[HISS] monoclinic HfO2 [P2_1/c], Ta_Hf, N↑ − N↓ equivalent to 0 μB at q = +1 and 1 μB at q = 0 (remark: the host also self-traps holes; such values missed their lab check): PL band width W(0 K) for hole capture by the 0 state = 0.59 eV
[HISS] 4H-SiC, Co_Si, at a hexagonal (h) Si lattice site, total spin moment 1 μB in the 0 charge state and 2 μB in the -1 charge state, a metastable rather than ground state in the -1 charge state (remark: such values missed their lab check): emission linewidth at 0 K for electron capture by the 0 charge state = 0.38 eV, PL band width W(0 K) for hole capture by the -1 state = 0.37 eV
[HISS] alpha-quartz SiO2, Si_i, N↑ − N↓ equivalent to 1 μB at q = +3 and 0 μB at q = +2 (remark: one charge is never the lowest (negative U); an unsure charge correction; such values missed their lab check): emission linewidth at 0 K for electron capture by the +3 charge state = 0.69 eV
[DD-r²SCAN] baddeleyite (ZrO2), V_O, O site with Zr coordination number 4 and average bond distance 2.21 Å, supercell moment 1 μB for charge +1, 0 μB for charge 0, metastable atomic arrangement for charge +1 (remark: such values missed their lab check): emission linewidth at 0 K for electron capture by the +1 charge state = 0.50 eV
[DD-r²SCAN] sinoite (Si2N2O), V_O, N↑ − N↓ equivalent to 0 μB at q = +2 and 1 μB at q = +1 (remark: one charge is never the lowest (negative U); such values missed their lab check): emission linewidth at 0 K for electron capture by the +2 charge state = 0.69 eV
[DFT-HSE06] wurtzite GaN, N_Ga, N↑ − N↓ equivalent to 1 μB at q = -1 and 2 μB at q = -2 (remark: the spin is unsure; such values missed their lab check): PL band width W(0 K) for hole capture by the -2 state = 0.46 eV
[DFT-HSE06] diamond (C), Ru_C, N↑ − N↓ equivalent to 1 μB at q = +1 and 0 μB at q = 0 (remark: such values missed their lab check): emission linewidth at 0 K for electron capture by the +1 charge state = 0.19 eV
[DD-r²SCAN] zinc-blende GaAs [F-43m], Pt on Ga's site, net spin 1 μB at charge 0 and 0 μB at charge -1 (remark: the spin is unsure; a lower electronic state was found; such values missed their lab check): emission linewidth at 0 K for electron capture by the 0 charge state = 0.09 eV, PL band width W(0 K) for hole capture by the -1 state = 0.11 eV
[DFT-r2SCAN] beta-Si3N4, S_N, N site with Si coordination number 3 and average bond distance 1.74 Å, supercell moment 0 μB for charge -1, 1 μB for charge -2, metastable atomic arrangement for charge -1 (remark: it has rearranged away from the named sites; one charge is never the lowest (negative U); such values missed their lab check): PL band width W(0 K) for hole capture by the -2 state = 0.47 eV
[DD-r²SCAN] diamond cubic Si, Rh_Si, N↑ − N↓ equivalent to 0 μB at q = +1 and 1 μB at q = 0 (remark: such values missed their lab check): emission linewidth at 0 K for electron capture by the +1 charge state = 0.12 eV, PL band width W(0 K) for hole capture by the 0 state = 0.12 eV
[DFT-r2SCAN] alpha-Al2O3 [R-3c], Hf_Al, N↑ − N↓ equivalent to 0 μB at q = +1 and 1 μB at q = 0 (remark: such values missed their lab check): PL band width W(0 K) for hole capture by the 0 state = 0.69 eV
[DFT-HSE06] diamond-cubic Ge [Fd-3m], Ni_Ge, N↑ − N↓ equivalent to 1 μB at q = -1 and 2 μB at q = -2 (remark: the spin is unsure; such values missed their lab check): emission linewidth at 0 K for electron capture by the -1 charge state = 0.07 eV, PL band width W(0 K) for hole capture by the -2 state = 0.05 eV
[DFT-HSE06] zinc-blende Si0.5Ge0.5, Pt_Si, ordered alloy, total magnetic moment 1 μB for q = -1 and 0 μB for q = -2 (remark: the same atoms are lower as another defect; the spin is unsure; such values missed their lab check): PL band width W(0 K) for hole capture by the -2 state = 0.11 eV
[DFT-r2SCAN] bixbyite In2O3 [Ia-3], V_In, In site with 6 O ligands, mean bond length 2.19 Å, net spin moment 2 μB when the charge is +1 and 1 μB when it is 0 (remark: the same atoms are lower as another defect; such values missed their lab check): emission linewidth at 0 K for electron capture by the +1 charge state = 0.36 eV
[DFT-HSE06] wurtzite AlN [P6_3mc], Hg_Al, N↑ − N↓ equivalent to 2 μB at q = +1 and 1 μB at q = 0 (remark: such values missed their lab check): emission linewidth at 0 K for electron capture by the +1 charge state = 0.42 eV